Computed values

Calculations on P42/nmc tetragonal Hf0.75Zr0.25O2, Gd on 6.25% of cation sites, compensating O vacancies on 1.56% of O sites (fully relaxed, single Hf23Zr7Gd2O63 SQS) with r2SCAN+rVV10 yield an average Bader charge of Gd of 2.22 e, an average Bader charge of Hf of 2.74 e, an average Bader charge of Zr of 2.69 e and an average Bader charge of O of -1.37 e.